RPBE//r²SCAN+rVV10 predicts that the reaction H* + H* → H2(g) (recombinative desorption) at two neighbouring top atoms (N-H and N-H) on H-covered AlN(000-1) (H on three top atoms in four, 1.00 nm² cell) (remark: not checked against measurements) has an energy of reaction to the separated products of 4.52 eV. r²SCAN ΔSCF on r²SCAN+rVV10 geometries gives a surface Cu atom (bonded to 9 Cu, and to S of the adsorbate; 0.1 Å above the adsorbate-free surface's top heavy atom) beside intact adsorbed EtSH on bare Cu(111) slab (adsorbed at an areal density of 1.14/nm²) (remark: its lab check passed, but had no case like this) a Cu 2p3/2 core-level binding energy relative to EF (calibrated against one experimental peak) of 932.79 eV, a Cu 2p3/2 binding energy shift relative to the substrate peak of -0.01 eV, a Cu 2p3/2 CLS in the initial-state approximation, relative to the substrate peak of 0.06 eV and a final-state relaxation term in BE(Cu 2p3/2) − BE(substrate Cu 2p3/2) of -0.07 eV. transition-state theory on r²SCAN+rVV10 gives one H2 molecule in amorphous Si36N22C28H54 (SiCN:H, [H] = 39 at.%) (at the diffusion bottleneck of one model cell, within a ring of 12 silicon, 5 carbon and 7 nitrogen atoms, centred 1.75 Å from the nearest atom of the undistorted glass, with a closest contact of 1.87 Å between H and H) (remark: not checked against measurements; the glass is a bond-switching model; uncertain by an order of magnitude or more; a real film may be far more permeable) a log10 of that cell's dilute-gas permeability in mol/(m s Pa) at 25 °C of -25.3, a log10 of that cell's dilute-gas permeability in mol/(m s Pa) at 200 °C of -20.6 and a log10 of that cell's dilute-gas permeability in mol/(m s Pa) at 400 °C of -18.2. LAK on r²SCAN geometries predicts that a Ga atom (neighbours O at 1.81, 1.84, 1.84 and 1.87 Å; nearest metal Ga at 3.00 Å; 4.94 Å from the defect) at an O vacancy (charge +1; the missing O was bonded to 2 Ga and 1 Zn; nearest metals Ga at 1.8 Å, Zn at 2.5 Å, Ga at 2.7 Å, Zn at 3.6 Å and Ga at 3.7 Å) in amorphous Ga-Zn oxide (Ga:Zn = 1:1) (remark: a learned potential made the glass; this form is never the stable one in HSE06) has a local s spin magnetization inside the PAW sphere of 0.003 electrons, a p-orbital spin population in the atom's PAW sphere of 0.004 electrons and a local d spin magnetization in the PAW sphere of 0.001 electrons.